{"compound": "clean RuAl(110)", "system": "C atom (bonded to 2 H, C and Ru, and to Ru of the surface) of intact adsorbed (2,4-dimethylpentadienyl)(ethylcyclopentadienyl)ruthenium, at a coverage of 1.00/nm²", "method": "RPBE ΔSCF on r2SCAN+rVV10 geometries", "remark": "not checked against measurements; partly dissociated, with a bond stretched by over 18%", "core-level C 1s binding-energy shift (relative to C bonded to 2 H, C and Ru in gaseous Ru(EtCp)(dmpd), after adding the adsorbate-free surface's work function) [eV]": -0.15}
{"compound": "the reaction Al(N(CH3)2)(iPr-amd)* → Al(N(CH3)2)* + iPr-amd* on Al-terminated Ni2Al3(10-11)", "system": "iPr-amd: N,N'-diisopropylacetamidinate", "method": "RPBE//rev-vdW-DF2", "remark": "this method puts whole depositions too far uphill", "reaction energy (each species adsorbed separately) [eV]": -0.59}
{"compound": "I(ads) on Rh(111) predosed with I to 5.0 atoms per nm²", "system": "periodic surface cell of 1.01 square nanometres", "method": "rev-vdW-DF2", "net Bader charge on the adsorbate [e]": -0.02, "work function change on adsorption [eV]": 0.18, "highest harmonic wavenumber of the adsorbate [cm-1]": 126}
{"compound": "MgZnSe₂", "space_group": "P-4m2, #115", "system": "W_{Zn}, alloy with an ordered atomic arrangement", "method": "DD-RSH-CAM", "emission width at 300 K (electron capture at charge +2) [eV]": 0.40}
{"compound": "a free-standing (100) film of 6 cation layers cut from antipolar orthorhombic (Pbca) HfO2", "system": "indexed on a 10.0 × 5.2 × 5.0 Å cell, at -3% biaxial strain, bare", "method": "HSE06 on r2SCAN+rVV10 geometries", "remark": "not checked against measurements; it may have no barrier to the lower form; only metastable; the k-mesh can miss a band edge", "ionisation energy (face with the higher vacuum level) [eV]": 8.49, "ionisation energy (face with the lower vacuum level) [eV]": 8.43, "electron affinity (face with the higher vacuum level) [eV]": 3.22, "electron affinity (face with the lower vacuum level) [eV]": 3.16}
{"compound": "silicon dangling bond with two Si neighbors and one O neighbor, near the interface between Si(001) and HfO₂", "system": "0.6 Å into the Si from interface 2, the lower (001) face of Si against HfO2, total charge -1, reaction: Si-H → H in one of that atom's back bonds", "method": "DFT-r2SCAN", "remark": "one path at one site in one model; a carrier stays in the bands, so the reacting atoms have another charge; the same calculation in HSE06 missed its lab check", "forward barrier [eV]": 2.01, "reverse barrier [eV]": 0.08, "reaction energy (final less initial state) [eV]": 1.93}
{"compound": "HfZrO₄ (HZO)", "space_group": "Pc, #7", "system": "(Mg_{Hf}–Ta_{Hf}) defect complex, polar orthorhombic phase, Hf and Zr in alternate (001) planes, charge -2, spin 1/2, about C1 symmetry, nucleus: Zr with 7 O at 2.04 to 2.27 Å, 3.41 Å from the atom with the most spin", "method": "DD-PBE0 on HSE06 geometries", "remark": "hardly checked against measurements for such a metal; the isotropic part lacks core polarization", "axial ⁹¹Zr hyperfine coupling b (A∥ = a + 2b) [MHz]": -0.58}
{"compound": "SnS-type monolayer of SnGeSe₂ (Ge and Se above, Sn and Se below)", "system": "paraelectric reference structure, lattice constants of the ferroelectric phase", "method": "r2SCAN+rVV10", "remark": "not checked against measurements", "energy relative to the polar form [meV per 4-atom cell]": 332.49}
{"compound": "hydroxylated monoclinic ZrO2(-111), with 4.5 bridging OH per nm²", "system": "N atom (bonded to 2 C and Hf) of intact adsorbed HfCp(NMe2)3, coverage 0.75 per nm²", "method": "HSE06 ΔSCF on r2SCAN+rVV10 geometries", "remark": "its lab check passed, but had no case like this; partly dissociated, with a bond stretched by over 18%; at best metastable, as a reacted form is lower; a bond of the surface opens", "core-level N 1s binding energy (from the vacuum level of the adsorbate-free surface, calibrated to one measured line) [eV]": 401.89}
{"compound": "H/TiN(100) at a coverage of 5.6 atoms/nm² on the initially bare surface", "system": "recoil ejection of TiH from the surface, single trajectory, 8.847 eV kick to the whole TiH group along the outward normal (4 Ti-N and 1 Ti-H surface bonds, Ti 2.19 Å below the topmost atom), 0.71 nm² surface cell at 0 K", "method": "r2SCAN molecular dynamics", "kinetic energy of the TiH along the normal (at 8.8 fs) [eV]": 8.00, "kinetic energy of the TiH along the normal (at 18.97 fs) [eV]": 6.27, "kinetic energy of the TiH along the normal (at 29.24 fs) [eV]": 4.59, "kinetic energy of the TiH along the normal (at 42.74 fs) [eV]": 2.90, "kinetic energy of the TiH along the normal (at 59.24 fs) [eV]": 1.84, "kinetic energy of the TiH along the normal (at 78.74 fs) [eV]": 1.30}
{"compound": "Cl at an O vacancy near the interface of SiO₂ with Si-strained Si₀.₇₅Ge₀.₂₅(001)", "system": "in the Si₀.₇₅Ge₀.₂₅, 0.3 Å away from interface 1", "method": "TASK", "remark": "one site in one model; shallow levels aren't counted", "stable charge with the Fermi level at the VBM of Si0.75Ge0.25 [e]": 1, "stable charge with the Fermi level at the CBM of Si0.75Ge0.25 [e]": -1}
{"compound": "Ni(CH2CHCH2)Cp adsorbed on Ni/Si-terminated NiSi(010) (axes b < a < c)", "method": "r2SCAN+rVV10//rev-vdW-DF2", "remark": "the same calculation in rev-vdW-DF2 missed its lab check", "formation energy (against Ni(CH2CHCH2)Cp(g)) [eV]": -3.09}